Simulation summary

compound	symmetry	method	λ$_{dip}$ (reflectance) [nm]	R at the reflectance dip [%]
tetragonal BaNi$_2$As$_2$	-	DFT-r2SCAN	400	27
CaCo$_2$P$_2$	I4/mmm	DFT-r2SCAN	400	33
BaLa$_2$Cu$_6$	P6/mmm	DFT-r2SCAN	530	44
ZnC	P6$_3$/mmc	r2SCAN+rVV10	550	20
MgRhPtIn	F$\bar{4}$3m	DFT-r2SCAN	500	40
ScHf$_3$Rh$_4$	Pmmm	DFT-r2SCAN	490	31
Ni3Ga2S2	R-3m	DFT-r2SCAN	420	39
Y$_2$Zn$_2$Sn	Cmmm	DFT-r2SCAN	460	47
CaZrSb$_2$	R3m	r2SCAN+rVV10	630	32
Mg$_4$HfPd$_{15}$	P4/mmm	DFT-r2SCAN	670	51
BaSn$_2$	Fd$\bar{3}$m	DFT-r2SCAN	460	49
Ba$_3$SbO	Pm$\bar{3}$m	r2SCAN+rVV10	740	6